Calculated properties

| Formula | Space group | System | measured | Method | Remark | Result |
|---|---|---|---|---|---|---|
| TiNb$_2$SbTe$_6$ | Fmm2, #42 | - | - | r2SCAN meta-GGA | - | elastic shear modulus 65 GPa; Young's modulus 157 GPa |
| PtS$_2$ (platinum disulfide) | Fd$\bar{3}$m, #227 | (210) face | - | r2SCAN meta-GGA | - | surface energy σ 1.01 J/m2 |
| Pb4Zr3TiO12 | R3m | - | - | HSE06 hybrid DFT | - | calculated electronic band gap E$_g$ with SOC included 3.75 eV; volumetric mass density 7.88 g cm⁻³ |
| (BF$_3$)(SeOF$_2$)(CF$_4$)$_2$ | P1, #1 | gap: G0W0 | - | derived from HSE06, and from the Bethe-Salpeter equation (on r2SCAN's bands, from G0W0's gap), with any spin-orbit correction | - | first bright exciton energy with spin-orbit correction 7.23 eV |
| MnTe$_2$O$_5$ | Pbcn, #60 | - | - | r2SCAN+U, with HSE06's ε∞ | - | highest zone-centre vibrational frequency including the LO shift 785 1/cm; static birefringence 1.84 |
| Mo$_3$Tc$_2$Si$_3$ | I4/m, #87 | spin-orbit: if heavy | - | anisotropic Eliashberg theory in r2SCAN | - | anisotropic Migdal–Eliashberg critical temperature T$_c$ (r²SCAN, SOC-corrected where applicable) 16.1 K |
| Rb2SnCl2F2 | Pnma | - | - | r2SCAN+rVV10 | - | volumetric mass density 3.57 g cm⁻³; cohesive energy 3.72 eV atom⁻¹ |
| (100)-oriented TiNb$_2$C$_3$ surface | I4$_1$/amd, #141 | - | - | r2SCAN meta-GGA | - | surface energy σ 1.66 J/m2 |
| CdZnGe2P4 | I-4 | temperature: 300 | - | r2SCAN+rVV10 | - | lattice thermal conductivity along the most conductive direction at 300 K (BTE, r2SCAN) 20.50 W m-1 K-1; isotope-pure κ$_{ph}$ at T = 300 K, averaged over directions (BTE, r2SCAN) 21.50 W m-1 K-1; four-phonon contribution to the total scattering rate of heat-carrying phonons at 300 K (BTE, r2SCAN) 9.6 %; phonon MFP at 50% of cumulative κ$_L$ at 300 K from the Boltzmann transport equation with r2SCAN 376.5 nm; BTE-calculated LTC along the a axis at 300 K using r2SCAN 20.50 W m-1 K-1; phonon thermal conductivity along b at 300 K from r²SCAN Boltzmann transport calculations 20.50 W m-1 K-1 |
| RbAu (rubidium auride) | Pm$\bar{3}$m, #221 | - | - | r2SCAN meta-GGA | - | calculated E$_g$ 0.55 eV |
| Nb$_3$Ga$_2$ | P4/mbm, #127 | - | - | DFT (PBEsol) | - | line resistivity at 8 nm linewidth and 300 K (square cross-section) 23.1 μΩ-cm |
| (112)-oriented Zr$_3$TiO$_8$ surface | I$\bar{4}$2m, #121 | - | - | r2SCAN meta-GGA | - | surface energy σ 1.35 J/m2 |
| Tl$_3$Nb$_4$O$_8$ | P$\bar{6}$m2, #187 | - | - | r2SCAN, intrinsic part, bands filled at 300 K | - | intrinsic spin Hall conductivity calculated with r²SCAN 14 ħ/e S/cm; σ$_{SH}$ (r2SCAN, spin ∥ spin current) 38 ħ/e S/cm |
| HfSnO$_4$ | Cmmm, #65 | temperature: 300, mass of: Hf, mass: 118.7 | - | Boltzmann equation in r2SCAN, with Hf's mass set to 118.7 | - | average lattice thermal conductivity at 300 K (BTE, r2SCAN) with the atomic mass of one element changed 35.14 W m-1 K-1; maximum directional κ$_L$ at 300 K from the r2SCAN phonon Boltzmann transport equation with one element's mass modified 47.81 W m-1 K-1; r2SCAN BTE phonon thermal conductivity κ$_{ph}$ in the direction of poorest heat conduction at 300 K, with one element assigned a different mass 28.78 W m-1 K-1; κ$_L$,max/κ$_L$,min at 300 K (r²SCAN, BTE, mass of one element modified) 1.66; mean phonon thermal conductivity of the isotopically pure crystal at 300 K from the Boltzmann transport equation in r2SCAN, with the mass of one element altered 35.91 W m-1 K-1; r²SCAN BTE mode-averaged phonon linewidth normalized by frequency at 300 K with mass substitution on one element 1.04 % |
| TlInSeS | R3m | - | - | HSE06+D3 | - | formation energy from the elements -0.62 eV atom⁻¹ |
| Zr$_5$Te$_4$ | I4/m, #87 | - | - | Meep, on r2SCAN | - | WGP ER (λ = 365 nm) 21.0 dB; transmission of the wire grid at 365 nm 66 % |
| Tl$_2$Mg$_2$O$_5$ | P6$_3$/mmc, #194 | - | - | HSE06 hybrid DFT | - | calculated E$_g$ 1.42 eV |
| wolframite-type MgWO4 | P2/c | - | - | r2SCAN+U | - | clamped-ion dielectric permittivity ε(∞) 4.06; wavenumber of the lowest optical phonon at the Γ point 101 1/cm; highest zone-centre vibrational frequency including the LO shift 924 1/cm; lowest polar phonon frequency 200 1/cm; static birefringence 0.99 |
| GaAlTeSe | P6$_3$mc, #186 | - | - | r2SCAN+rVV10 | - | net magnetization 0.00 μB per atom |
| AgRuO$_4$ | I4$_1$/a, #88 | - | - | HSE06 hybrid DFT | - | calculated E$_g$ 0.49 eV |
| (101)-oriented Ca$_2$CrRe$_2$O$_{12}$ surface | P2$_1$, #4 | ISPIN = 1 | - | r2SCAN meta-GGA | - | surface energy σ 0.31 J/m2 |
| Pr$_8$YGa | P4/mmm, #123 | - | - | DFT (PBEsol) | - | elastic shear modulus 19 GPa; Young's modulus 50 GPa |
| magnesium scandium sulfide thiospinel | - | - | - | r2SCAN+rVV10 | - | elastic shear modulus 29 GPa; Young's modulus 76 GPa |
| HfBi | Pnma, #62 | - | - | r2SCAN meta-GGA | - | formation energy from the elements -0.18 eV atom⁻¹ |
| BaAu$_2$O$_2$ | I4$_1$/amd, #141 | element: O | - | HSE06, with a core hole | - | spread of O 1s binding energies across sites (HSE06) 0.00 eV |
| β-calcium | - | - | Ca (phase not stated): band gap = 0 eV (metallic, no gap) | r2SCAN meta-GGA | - | calculated E$_g$ 0.00 eV |
| Ta$_3$Tc | P4/mmm, #123 | element: Tc | - | r2SCAN, harmonic | - | lowest Γ-point optical phonon frequency (r2SCAN, negative if imaginary) 121 1/cm; largest vibrational wavenumber at the Brillouin-zone centre (r2SCAN, LO shift omitted) 230 1/cm; lowest cell-doubling phonon frequency (r2SCAN, negative if imaginary) 59 1/cm; phonon ω$_{min}$ (r2SCAN, negative if imaginary, else 0) 0 1/cm; ω$_{max}$ (r2SCAN) 243 1/cm; average phonon frequency ⟨ω⟩ calculated with r2SCAN 158 1/cm |
| Pb$_8$NiSi$_6$O$_{21}$ | R$\bar{3}$c, #167 | - | - | r2SCAN meta-GGA | - | calculated E$_g$ 2.98 eV |
| (11$\bar{2}$0)-oriented K$_3$Mo$_2$O$_7$Br surface | P6$_3$/mmc, #194 | - | - | r2SCAN+rVV10 | perhaps lowered by a distortion | surface energy σ 0.19 J/m2 |
| Be6PN3 | Ia-3 | - | - | r2SCAN meta-GGA | - | volume per atom 8.7 A^3/atom |
| B2 HfCo | Pm-3m | - | - | DFT (PBEsol) | the magnetic order is undecided | maximum magnetic moment on an individual atom 0.61 Bohr magnetons; magnetisation μ$_{0M}$ 0.21 T; absolute spin polarisation at the Fermi level 19 %; ferromagnetic stabilization energy relative to the lowest competing magnetic order 1 meV per magnetic atom |
| rock-salt hafnium nitride | - | - | - | r2SCAN meta-GGA | - | transparency bandwidth above the lowest plasmon energy 0.15 eV; width of the spectral range with hyperbolic behavior 0.00 eV; metric chroma (C*) 6; CIE L* 97; a* -1; yellowness (b*) 6 |